Calculated properties

HSE06+D3 predicts that (C$_{4}$H$_{5}$O$_{2}$N$_{3}$)(NH$_{3}$) (P1) has a volume of 9.0 Å³ per atom.
r2SCAN+rVV10, averaged at 300 K predicts that HfSeS (F$\bar{4}$3m) has a mean hole mass of 0.71 mₑ.